formula	space group	case	theory	lowest optical phonon at the zone centre (negative if imaginary) [cm⁻¹]
Ag2CuBr3	P-3m1	-	PBE+D3(BJ)	39.09
AlCu	No. 59	+3.6% biaxial strain parallel to (010)	DFT-PBE	125.6
TaCu	No. 187	-	PET-OMat-S (machine-learned potential)	111.0
Ni₃Ga₂Sn₂	No. 8	-	MACE-MPA-0 (machine-learned potential)	82.36